Calculated properties

## CpH adsorbed on Al/Cu-terminated θ-CuAl2(101)
rev-vdW-DF2 results
remark: this method missed its lab check
adsorption energy (negative if bound): -0.69 eV
formation energy (against CH4(g) and H2(g)): 5.31 eV

## tetragonal HfSiO4 (I41/amd, no. 141), Ni_Hf defect, μi = μi(pure element) for every species
rev-vdW-DF2 with HSE06 band edges results
remark: not checked against measurements
formation energy with Fermi level in mid gap: 9.35 eV
most stable charge with Fermi level in mid gap: -2 e

## alpha-Al2O3, Mg_Al–Zn_Al complex, charge-state-specific ground-state geometry
HSE06 results
remark: its two charges lie on unlike sites or axes; not checked against measurements
transition level above valence band (+1/0): 0.40 eV
pressure coefficient of the transition level's height above the valence band (+1/0): -8 meV/GPa
pressure coefficient of the transition level's depth below the conduction band (+1/0): 59 meV/GPa

## Ta2O5 with an amorphous structure, one Ne atom, static, min.-energy site, 1 cell, d(center–nearest atom) = 2.55 Å in pristine glass, min. contact d(Ne···O) = 2.63 Å
r2SCAN+rVV10 results
remark: a learned potential made the glass
harmonic wavenumber of the guest with the glass held still (highest mode): 160 cm-1
harmonic wavenumber of the guest with the glass held still (2nd highest mode): 110 cm-1
harmonic wavenumber of the guest with the glass held still (3rd highest mode): 80 cm-1

## SiH2Cl2* → SiHCl2* + H* on Co/Si-terminated CoSi(100) with 4.3 preadsorbed PF3 per nm², cell cross-section 1.17 nm^2
harmonic transition-state theory on r2SCAN+rVV10//rev-vdW-DF2 results
remark: the same calculation in rev-vdW-DF2 missed its lab check on clean surfaces' barriers; the slab's lower magnetic state isn't used
log10 of the forward rate constant in s⁻¹ (200 °C): 12.3
log10 of the forward rate constant in s⁻¹ (300 °C): 12.5
log10 of the forward rate constant in s⁻¹ (400 °C): 12.6
log10 of the backward rate constant in s⁻¹ (300 °C, per site at unit coverages): 11.1
log10 of the reaction probability per collision from the gas (300 °C, if the layer doesn't block it): 0.0

## rock salt GaN with Ca on 8.33% of the cation sites and Nb on 4.17% of the cation sites, stress-free, one quasi-random Ga42Ca4Nb2N48 cell
r2SCAN+rVV10 results
remark: this method missed its lab check
energy relative to the wurtzite phase: 685.3 meV per formula unit

## aqueous cleavage of the Si-O bond of Si(SiH3)3-OH (a cluster model of silicon) by F⁻, 3 additional explicit water molecules, 1 M etchant, associative mechanism
LC-ωPBE-D3(BJ)/SMD//B3LYP-D4 results
remark: this method missed its lab check
Gibbs energy of the product complex relative to the separated reactants (25 °C): 91.6 kJ/mol

## Ta in place of one N atom in the top plane of the TiN(100) surface, Ta relaxes off the site
rev-vdW-DF2 results
height of Ta above the clean surface's top atoms: 1.26 Å
displacement of Ta from the lattice site: 1.26 Å
distance from Ta to the nearest Ti: 2.60 Å
Bader charge of Ta: -0.65 e
largest displacement of a host atom: 0.10 Å

## cubic Rh (Fm-3m, no. 225), In randomly substituted for Rh, concentration of 2.9 per 100 host sites
PBEsol results
typical distance from In to the nearest In: 4.19 Å
typical distance from In to the nearest Rh: 2.69 Å
typical distance from Rh to the nearest Rh: 2.64 Å

## gaseous BMe2(NH3), name: amminedimethylboron
binary-encounter-Bethe (BEB) theory on G0W0 levels//ωB97X-D3(BJ) results
remark: not checked against measurements
total electron-impact ionization cross section at 8 eV: 0.819 Å²
total electron-impact ionization cross section at 10 eV: 1.35 Å²
total electron-impact ionization cross section at 12 eV: 1.95 Å²
total electron-impact ionization cross section at 15 eV: 3.50 Å²
total electron-impact ionization cross section at 20 eV: 6.26 Å²
total electron-impact ionization cross section at 30 eV: 10.2 Å²

## C vacancy near the SiO2/4H-SiC(11-20) interface, 6.9 Å into the 4H-SiC from interface 1, at a site bonded to 4 Si, Fermi level at the VBM of 4H-SiC, against graphite
r2SCAN results
remark: one site in one model; not checked against measurements
formation energy (charge +2): 2.34 eV
formation energy (charge +1): 3.48 eV
formation energy (charge 0): 4.82 eV
formation energy (charge -1): 7.16 eV
formation energy (charge -2): 9.49 eV

## HfZrO4 (Pc), Si on Hf's site next to a vacancy of O, on the O site with 2 Hf + 1 Zr neighbours at a mean 2.11 Å, net spin 1 μB at charge +1 and 0 μB at charge 0, in a metastable form at charge +1
DD-r2SCAN results
remark: it has rearranged away from the named sites; one charge is never the lowest (negative U); such values missed their lab check
vertical emission energy if radiative (electron capture at charge +1): 1.60 eV
vertical photoionization energy (electron release from charge 0): 4.58 eV

## cubic Si (Fd-3m, no. 227), interstitial Ti at the perfect screw dislocation, Burgers vector 1/2⟨110⟩, line along ⟨110⟩, core structure: glide set, reconstructed with a double period, one defect per 15.4 Å of line
r2SCAN results
remark: not checked against measurements
transition level above the bulk valence band (+1/0, at the core): 0.31 eV
transition level above the bulk valence band (+1/0, in the bulk): 0.69 eV

## Pd on Zr's site in amorphous Zr41Si11N48, mean over sites
RPBE on r2SCAN geometries results
remark: not checked against measurements; a learned potential made the glass; some hops differ from the host atom's; some hops don't start from their lowest state; sites were chosen for an easy hop of the host's atom
binding energy to a neighbouring Zr vacancy (positive if they attract): -0.75 eV

## m-HfO2, Ta_Hf–Zr_Hf complex, charge +1, atom: O with 1 Ta at 2.05 Å, 2 Hf at 2.19 to 2.29 Å and 1 Zr at 2.33 Å, 2.1 Å from the defect
r2SCAN results
Bader charge of O (ground state): -1.32 e
change in the Bader charge of O (from the perfect crystal): 0.03 e

## the product complex of the gas-phase ligand exchange Mo((CH3)3CN)2(N(CH3)2)2 + Al(CH3)3 → Mo((CH3)3CN)2(N(CH3)2)(CH3) + Al(N(CH3)2)(CH3)2, singlet
ωB97X-D3(BJ) results
Mo-N distance (bond that the reaction breaks): 2.28 Å
Mo-N Mayer bond order (bond that the reaction breaks): 0.44
Al-C distance (bond that the reaction breaks): 4.55 Å
Al-C Mayer bond order (bond that the reaction breaks): 0.00
Mo-C distance (bond that the reaction forms): 2.17 Å
Mo-C Mayer bond order (bond that the reaction forms): 1.12

## a-InGaO (In:Ga = 3:1), O atom (bonded to 4 In; 3.39 Å from the defect) at an O vacancy holding two H (charge +2; as one H on metal and a hydroxyl; the missing O was bonded to 3 In and 1 Ga; nearest metals In at 2.1 Å, Ga at 2.2 Å, In at 2.2 Å, In at 2.5 Å and In at 3.4 Å)
HSE06 on r2SCAN geometries results
remark: such values missed their lab check; a learned potential made the glass
quadrupole coupling C_Q of ¹⁷O: -2.35 MHz

## O vacancy with added SH near the a-SiO2/a-InGaZnO4 interface, 1.3 Å from interface 1 on the amorphous InGaZnO4 side
HSE06 results
remark: one site in one model; shallow levels aren't counted; the passivant doesn't stay bonded at the defect; includes a wider rearrangement of the stack; a more oxidized form may be more stable
stable charge with the Fermi level at the VBM of amorphous InGaZnO4: 6 e
stable charge with the Fermi level at the CBM of amorphous InGaZnO4: 1 e

## formation of Ru(PF3)4* and PF3* from Ru(PF3)5* on the (0001) facet of Ru already carrying 1.9 PF3* per nm², cell cross-section 1.59 nm^2
harmonic transition-state theory on rev-vdW-DF2 results
remark: this method missed its lab check on clean surfaces' barriers; the saddle is mainly another motion than the bond's breaking; may be too fast, as any rise to the separated fragments isn't counted; further bonds break past the saddle
log10 of the forward rate constant in s⁻¹ (200 °C): 7.2
log10 of the forward rate constant in s⁻¹ (300 °C): 7.9
log10 of the forward rate constant in s⁻¹ (400 °C): 8.4

## polar orthorhombic (Pca21) HfO2 with Sc on 6.25% of the cation sites and compensating vacancies on 1.56% of the O sites, clamped to the polar phase's (001) plane at +3% biaxial strain, in its own lowest orientation, one quasi-random Hf30Sc2O63 cell
r2SCAN+rVV10 results
remark: not checked against measurements
shortest edge of the pseudocubic cell: 4.932 Å
middle edge of the pseudocubic cell: 5.169 Å
longest edge of the pseudocubic cell: 5.381 Å

## the reactant complex of the gas-phase protolysis Co(Me-amd)2 + N2H4 → Co(Me-amd)(NH2NH) + HMe-amd, quartet; HMe-amd: N,N'-dimethylacetamidine, Me-amd: N,N'-dimethylacetamidinate
ωB97M-V//ωB97X-D3(BJ) results
remark: not checked against measurements
enthalpy at 298 K relative to the separated reactants: -51.9 kJ/mol

## mono-H-terminated Ge(111), one H per top-layer Ge, etch step (*Ge)2GeCl2 + Cl(g) → (*Ge)GeCl3 + *Ge• (Cl• breaking the Ge-Ge back bond; once the site has reacted with 1 HCl), 1.25 nm^2 surface supercell
RPBE//r2SCAN+rVV10 results
remark: not checked against measurements; its electronic state is in doubt; without the halogen atom's spin-orbit coupling
reaction energy (from the separated reactants to the product): -1.68 eV

## GaN, Be_Ga–F_i complex, charge-state-specific ground-state geometry
HSE06 results
remark: the pair may not be bound; a charge isn't stable at this strain; not checked against measurements
transition level above the valence band top at +2% biaxial strain in the (001) plane (-1/-2): 1.948 eV

## fluorine substituting for oxygen in amorphous InGaZnO4 with a low density of 4.75 g/cm³, O site, defect-free cell: d(O–Ga) = 1.88 Å, d(O–Zn) = 2.01 Å, d(O–In) = 2.26, 2.45 Å
DD-PBE0 results
remark: a learned potential made the glass; not checked against measurements; one site in one model; includes a lasting rearrangement of the glass
Fermi level, counted upwards from the conduction band minimum, at which the ion takes two electrons and parts into a neutral O vacancy and a distant ion (charge +1): 0.02 eV

## amorphous In-Zn oxide (In:Zn = 1:3), Zn atom (bonded to 4 O at 1.94 to 2.15 Å), defect-free, quenched sample 7
HSE06 on r2SCAN geometries results
remark: such values missed their lab check; a learned potential made the glass; the sign means little, as η is near 1
quadrupole coupling C_Q of ⁶⁷Zn: -13.9 MHz

## cubic C (Fd-3m, no. 227), Ga_C defect, charge 0, spin 1/2, about C3v symmetry, nucleus: Ga with 4 C at 1.78 to 1.86 Å, part of the defect, 1.86 Å from the atom with the most spin
PBEsol on HSE06 geometries results
quadrupole coupling eQVzz/h of ⁶⁹Ga: 71.5 MHz
net spin on the atom (in its Voronoi cell): 0.067 electrons

## monoclinic ZrO2, Y_Zr–Y_Zr complex, charge -1, spin 1/2, about C1 symmetry, nucleus: O with 1 Zr at 2.12 Å and 2 Y at 2.27 to 2.34 Å, with the most spin
r2SCAN on HSE06 geometries results
remark: this charge is never the stable one
quadrupole coupling eQVzz/h of ¹⁷O: -13.4 MHz
net spin on the atom (in its Voronoi cell): 0.733 electrons

## bare InP(110), etch step CF4(g) → CF3 (on 1 P) + F (on 1 In) (CF4 breaking its C-F bond), 1.47 nm² cell
transition-state theory on r2SCAN+rVV10 results
remark: not checked against measurements
log10 of the rate of crossing the barrier in s⁻¹ (from the gas at 1 Torr, per free site, 25 °C): -33.9
log10 of the rate of crossing the barrier in s⁻¹ (from the gas at 1 Torr, per free site, 250 °C): -18.0
log10 of the rate of crossing the barrier in s⁻¹ (from the gas at 1 Torr, per free site, 600 °C): -9.4
log10 of the rate constant of crossing the barrier in s⁻¹ (from the adsorbed state, 25 °C): -27.6
log10 of the rate constant of crossing the barrier in s⁻¹ (from the adsorbed state, 250 °C): -10.4
log10 of the rate constant of crossing the barrier in s⁻¹ (from the adsorbed state, 600 °C): -1.2

## Mo(110) with no preadsorbed species, band of the rock of CH3 bonded to C (the 2nd highest in wavenumber of 3 such; one mode per cell) at the reacting site after the step AlMe2(OiPr) → AlMe(OiPr)* + Me*, supercell cross-section 1.1 nm²
PBEsol results
remark: such values missed their lab check in r2SCAN+rVV10; the product may have lower forms
harmonic wavenumber: 1064 cm-1

## rock salt-type ZnS:Cd (41.7% of cations), fully relaxed, single Zn28Cd20S48 SQS
LDA results
remark: not checked against measurements
lattice constant a: 5.227 Å

## amorphous In-Ga-Zn oxide (In:Ga:Zn = 2:3:1), O atom (bonded to 2 In, 1 Ga and 1 Zn; 3.62 Å from the defect) at interstitial H (charge -1; as a hydroxyl; nearest metals Ga at 2.4 Å, Zn at 2.6 Å, In at 2.8 Å, Ga at 3.0 Å and Ga at 3.1 Å)
r2SCAN results
remark: not checked against measurements; a learned potential made the glass; metals trap two of the electrons, and in HSE06 such forms are almost never as stable as charge +1; includes a lasting rearrangement of the glass; without the cell's charged background, about 0.2 eV higher per unit of positive charge; with the core hole its sign may differ
initial-state O 1s binding-energy shift (relative to its element's mean in the defect-free film): 0.30 eV
initial-state O 1s binding-energy shift (relative to the same atom without the defect): -0.04 eV

## wurtzite ZnS with Mg on 41.7% of the cation sites, stress-free, one quasi-random Zn28Mg20S48 cell, single domain
PBEsol results
remark: not checked against measurements
piezoelectric constant e33: 0.40 C/m²
piezoelectric constant e31: -0.21 C/m²
piezoelectric constant e15: -0.16 C/m²
piezoelectric constant e31,f of a clamped film: -0.37 C/m²